DFT results

With PET-OMat-S (machine-learned potential), we obtain for tetragonal Cu₉FeZn₂ (No. 123) an incompressibility of 131 GPa.

With optB88-vdW, we obtain for hexagonal palladium monogermanide (No. 194) an incompressibility of 111 GPa.

With r²SCAN, we obtain for hexagonal LuN₂V (No. 194) an incompressibility of 248 GPa.

Calculations on tetragonal CuPt₈ (No. 139) with PET-OMat-S (machine-learned potential) yield an incompressibility of 229 GPa.